Calculated properties

* Ag24OS7Br8 (P-1): r²SCANh atomic volume 22.0 Å³/atom
* calcite-type indium(III) borate: QSGW with the vertex Eg (QSGW with vertex corrections) 6.47 eV, vertex-corrected QSGW direct band gap 6.98 eV; vs lab value: band gap = 5.3 eV (calcite type, powder)
* K2SbAsF10 (P-1): r²SCAN+rVV10 shear modulus of elasticity 10 GPa, tensile modulus 25 GPa
* Ba8O(O2)7 (P4/nmm): DFT-r2SCAN atomic volume 17.1 Å³/atom
* KBa4Sr3Bi3Te3 (R3), (3-2-12) facet: r²SCAN+rVV10 γ_surf 0.59 J m⁻²
* Cu29Se16 (P-1): DFT-r2SCAN bulk modulus B 32 GPa
* Sc6Sb2N5 (P63/mmc), (0001) facet: r²SCAN+rVV10 γ_surf 0.17 J m⁻²
* Mg2Cd5Zn2S9 (C2): the study of doping limits (r²SCAN+rVV10, against HSE06's band edges) p-type doping limit above the VBM 0.13 eV, upper limit of the Fermi level under n-type doping, measured down from the CBM -0.36 eV
* Mo2Tc2C3 (P63/mmc), (20-23) facet: DFT-PBEsol γ_surf 3.48 J m⁻²
* ZrTaIr2GeSb (P-4m2), (001) facet: DFT-r2SCAN (remark: may be polar) γ_surf 2.07 J m⁻²
* RhIrGe2 (Pmn21), (100) facet: DFT-r2SCAN work function φ 4.71 eV
* PdGe23N32 (R-3m): r²SCANh atomic volume 9.8 Å³/atom